Calculated properties

Formula	System	Functional	Remark	Typical distance from Si to the nearest atom of the same element [Å]	Typical nearest-neighbor distance dNN from Si sites to Ta atoms [Å]	Typical nearest-neighbor distance dNN from Si sites to C atoms [Å]	Typical distance from Ta to the nearest atom of the same element [Å]	Typical nearest-neighbor distance dNN from Ta sites to C atoms [Å]	Typical distance from C to the nearest atom of the same element [Å]
amorphous Ta36Si24C40	melt-quenched	DFT-PBEsol	some light atoms bonded to each other; a learned potential made the glass	2.47	2.60	1.94	2.92	2.13	2.28